When TlAlSe2 (space group #140) is calculated with DFT-r2SCAN, the highest zone-centre vibration of the computed cell is 406.1 cm⁻¹.
When TaVSb2O10 (space group Cm) is calculated with MACE-MPA-0 (machine-learned potential), the highest zone-centre vibration of the computed cell is 912.7 cm⁻¹.
When half-Heusler LaPtBi is calculated with DFT-r2SCAN, the highest zone-centre vibration of the computed cell is 148.4 cm⁻¹.
We ran DFT-PBEsol on a two-dimensional (2D) nanosheet of Al5GaSe3S3 and found that its highest zone-centre vibration of the computed cell is 478.6 cm⁻¹ and its energy of mixing from Ga2SeS and Al2SeS as such sheets is -3.135 meV/atom.
When KRb2AgCr2O8 (space group P-3m1) is calculated with DFT-PBE, the highest zone-centre vibration of the computed cell is 957.2 cm⁻¹ and the energy of mixing from K3AgCr2O8 and Rb3AgCr2O8 in the P-3m1 structure is 8.610 meV/atom.
When ordered ZnTe0.75S0.25 (space group #215) is calculated with DFT-PBE, the highest zone-centre vibration of the computed cell is 241.0 cm⁻¹ and the energy of mixing from ZnTe and ZnS in the F-43m structure is 42.75 meV/atom.
We ran MACE-MPA-0 (machine-learned potential) on YInAl2O6 (space group #155) and found that its highest zone-centre vibration of the computed cell is 708.3 cm⁻¹.
We ran PET-OMat-S (machine-learned potential) on Pb2SnSTe2 (space group Cm) and found that its highest zone-centre vibration of the computed cell is 181.0 cm⁻¹.
We ran PET-MAD-S 1.6 (machine-learned potential) on Ag3Sn (space group #166) and found that its highest zone-centre vibration of the computed cell is 140.3 cm⁻¹.
We ran DFT-PBEsol on LaScTa2O8 (space group #8) and found that its highest zone-centre vibration of the computed cell is 892.6 cm⁻¹.
When Sn3SiGeC3 (space group #160) is calculated with DFT-PBE, the highest zone-centre vibration of the computed cell is 564.4 cm⁻¹ and the energy of mixing from Sn3SiGe4 and Sn3SiC4 in the P-43m structure is 240.5 meV/atom.
We ran SevenNet-0 (machine-learned potential) on Ag6AsNO8 (space group #195) and found that its highest zone-centre vibration of the computed cell is 747.7 cm⁻¹.
When ZrSnGeSiO8 (space group #6) is calculated with rigid-ion Morse (force field), the highest zone-centre vibration of the computed cell is 950.6 cm⁻¹.
We ran DFT-PBEsol on AlN (space group F-43m) and found that its highest zone-centre vibration of the computed cell is 703.5 cm⁻¹.
When AlGa2BNP3 (space group #6) is calculated with DFT-PBEsol, the highest zone-centre vibration of the computed cell is 728.3 cm⁻¹ and the energy of mixing from Ga3BNP3 and Al3BNP3 in the Amm2 structure is 12.45 meV/atom.
When ordered PbSe0.75S0.25 (space group #221) is calculated with DFT-PBE, the highest zone-centre vibration of the computed cell is 87.70 cm⁻¹.
We ran DFT-PBEsol on Zr2PbSiO8 (space group #119) and found that its highest zone-centre vibration of the computed cell is 911.8 cm⁻¹.
We ran SevenNet-l3i5 (machine-learned potential) on zinc-blende AlSb and found that its highest zone-centre vibration of the computed cell is 278.8 cm⁻¹.
When Hf2ZrSnO8 (space group #121) is calculated with SevenNet-0 (machine-learned potential), the highest zone-centre vibration of the computed cell is 685.4 cm⁻¹.
When ordered Hf0.5Ti0.5GeO4 (space group #119) is calculated with DFT-PBE, the highest zone-centre vibration of the computed cell is 899.0 cm⁻¹.
We ran DFT-PBE on AlGaP2 (space group P-4m2) and found that its highest zone-centre vibration of the computed cell is 423.5 cm⁻¹ and its energy of mixing from GaP and AlP in the F-43m structure is 3.082 meV/atom.
We ran DFT-PBEsol on ordered AlP0.25Sb0.75 (space group #121) and found that its highest zone-centre vibration of the computed cell is 388.5 cm⁻¹.
We ran DFT-PBEsol on Ta3NbP4 (space group C2) and found that its highest zone-centre vibration of the computed cell is 415.6 cm⁻¹ and its energy of mixing from NbP and TaP in the I41md structure is -1.173 meV/atom.
When B1 AgBr is calculated with DFT-PBE, the highest zone-centre vibration of the computed cell is 115.3 cm⁻¹.